Calculated properties

Crystal & Case & Theory & one-dimensional root mean square displacement of gold atoms at 298 K (PBEsol) [angstrom] \\
\hline
half-Heusler ScAuSn & element: Au & PBEsol, harmonic & 0.079 \\